Calculated properties

| Crystal | Case | Theory | Remark | net Sc gain per ALD cycle at a substrate temperature of 400 °C [atoms/nm²] |
|---|---|---|---|---|
| thermal ALD of ScSi on Sc/Si-terminated ScSi(010) (axes c < a < b) from ScCp3, then Si2Cl6, then H2 | doses: 10 Pa for 2 s then 100 Pa for 10 s then 100 Pa for 10 s, with 5 s purges | a mean-field microkinetic model on rev-vdW-DF2 (worse than guessing on published processes) | this model missed its lab check; the model has no silicide that is richer in Si; the precursor already loosens a ligand as it lands; the model has no sink for the precursor's carbon, so any that stays limits growth; some by-products' volatility is assumed; by-products leave only because the model's crowding weakens their binding; self-limited growth, with solid SiC favoured | 0.15 |